{"formula": "octafluorocyclobutane adsorbed on α-cristobalite SiO2(101) with 2.4 OSiMe3 and 2.4 OH per nm²", "case": "coverage 0.61 per nm², intact", "xc": "r2SCAN+rVV10", "remark": "not checked against measurements; distant slab atoms move, so it may depend on the cell's size; one of several forms of this termination", "adsorbate binding energy Eb (more negative = stronger binding) [eV]": -0.35}